First-principles data

According to r2SCAN+rVV10, Be4OF6 [No. 186] has a net moment of 0.0 μB/atom. At the r2SCAN meta-GGA level, Ho2SeS2 [No. 5] shows a density of 6.06 g/cm³ and an energy above competing phases of 33 meV/atom. According to r2SCAN+rVV10, ThSbI [No. 216] has a shear modulus of 13 GPa and a Young's modulus of 36 GPa. According to DFT (PBEsol), NbPdP8 [P-31c] has a computed band gap of 0.0 eV. According to r2SCAN+rVV10, Ba3P2Se8 [No. 164] has a density of 4.88 g/cm³, an energy above competing phases of 29 meV/atom and a cohesive energy of 4.01 eV/atom. At the r2SCAN+U level, Nb3MnO6 [No. 71] shows a density of 6.03 g/cm³. At the r2SCAN meta-GGA level, antifluorite dimagnesium germanide shows a net moment of 0.0 μB/atom. According to HSE06 hybrid DFT, K3CoO4 [No. 47] has a computed band gap of 1.3 eV. According to r2SCAN+rVV10, LiBe2BO3Cl2 [No. 5] has a density of 2.01 g/cm³ and a cohesive energy of 5.49 eV/atom. According to r2SCAN meta-GGA, Fe2Li3O5 [No. 12] has a net moment of 0.0 μB/atom. At the r2SCAN meta-GGA level, Ga2Mn3O8 [No. 2] shows a volume of 11 Å³/atom. At the r2SCAN meta-GGA level, AlRhB2O6 [No. 148] shows an electronic permittivity by r2SCAN of 4.33. At the r2SCAN meta-GGA level, Ti3C2 [P-3m1] shows a net moment of 0.0 μB/atom. According to PBE force theorem, Monte Carlo, Sc2HfFe6 [I41/amd] (transition: Curie) has a Curie temperature by the force theorem of 991 K. According to DFT (PBE), PdRbCs6Te2 [No. 5] has a volume of 61 Å³/atom. At the r2SCAN meta-GGA level, Re3CuLi2O12 [No. 97] shows a density of 2.18 g/cm³, an energy above competing phases of 35 meV/atom and a cohesive energy of 5.32 eV/atom. At the r2SCAN meta-GGA level, PdMg3 [No. 63] shows a density of 3.87 g/cm³, an energy above competing phases of 33 meV/atom, a cohesive energy of 2.69 eV/atom and a states at Fermi level of 0.33 per eV per atom. At the HSE06 hybrid DFT level, Lu2SeO6 [No. 150] shows a volume of 12 Å³/atom. At the r2SCAN meta-GGA level, Nb2Ni3Ga [P63/mmc] shows a density of 8.96 g/cm³, a cohesive energy of 5.28 eV/atom and a states at Fermi level of 0.90 per eV per atom. At the TASK level, TiLi4S4 [No. 121] shows a computed band gap of 3.3 eV. According to r2SCAN meta-GGA, FrBaBiO4 [I4mm] has an energy of formation of -1.7 eV/atom. At the r2SCAN meta-GGA level, AlAuSc [No. 62] (no spin) shows a density of 8.06 g/cm³, a cohesive energy of 4.50 eV/atom and a states at Fermi level of 0.52 per eV per atom. At the r2SCAN meta-GGA level, Co2MnTi2Sb3 [No. 144] shows a volume of 18 Å³/atom. At the r2SCAN meta-GGA level, RuYPb2O6 [No. 12] shows a volume of 14 Å³/atom. According to a study of an altermagnet's splitting in HSE06 (with r2SCAN's k-mesh correction), Ga2Co2S5 [No. 5] has a mean altermagnetic splitting in HSE06 of 0.090 eV. According to r2SCAN meta-GGA, Fe3Li3GeAs2 [No. 189] has a density of 5.05 g/cm³, a cohesive energy of 3.48 eV/atom and a states at Fermi level of 0.397 per eV per atom. According to DFT (PBE), ordered Na2.5Li0.5As [No. 51] has an energy of formation of -0.5 eV/atom. According to r2SCAN, harmonic, Sr(ClO4)2 [C2/m] has a lowest optical phonon at Γ (negative if imaginary) by r2SCAN of 56 cm⁻¹, a highest phonon at Γ without the LO shift by r2SCAN of 1167 cm⁻¹, a lowest phonon among the waves that double the cell (negative if imaginary) by r2SCAN of 33 cm⁻¹, a most imaginary phonon (negative, or 0 if there is none) by r2SCAN of 0 cm⁻¹, a top of the phonon spectrum by r2SCAN of 1262 cm⁻¹ and a mean phonon frequency by r2SCAN of 488 cm⁻¹. According to r2SCAN meta-GGA, BaRuTeO6 [P312] has a volume of 15 Å³/atom. According to DFT (PBE), SnY2CaO6 [No. 1] has a net moment of 0.0 μB/atom. According to r2SCAN meta-GGA, CuPtPdMg [No. 139] has a volume of 14 Å³/atom. At the HSE06 hybrid DFT level, Ta2BaSe3S [No. 35] shows a computed band gap of 0.8 eV.